formula  case  theory  remark  result
amorphous SiO<sub>2</sub> with a surface OH density of 4.1 nm⁻²  N atom (in a molecule with no bond to the surface; bonded to 2 C and Hf; one of 3 alike) of intact adsorbed HfCp(NMe2)3, surface coverage 0.69 nm⁻²  r2SCAN+rVV10  one small patch, and a learned potential made the glass; the surface is metastable, as it has a lower form; at best metastable, as a reacted form is lower  distance from N to its nearest bonded C neighbour 1.44 Å; d<sub>max</sub>(N–C) 1.46 Å; d_N-Hf 2.02 Å; Δz above the uppermost heavy atom of the adsorbate-free surface 2.9 Å
clean monoclinic HfO<sub>2</sub>(-111) surface  N atom (in C4H12NSi; bonded to 2 C and Si, and to Hf of the surface) of reacted SiMe2(NMe2)2 (split into C4H12NSi (on Hf and O) and C2H6N (on Hf)), surface coverage 0.76 nm⁻²  r2SCAN+rVV10  other products may be lower  distance from N to its nearest bonded C neighbour 1.47 Å; d<sub>max</sub>(N–C) 1.48 Å; d_N-Si 1.80 Å; bond length between adsorbate N and surface Hf 2.50 Å; Δz above the uppermost heavy atom of the adsorbate-free surface 1.6 Å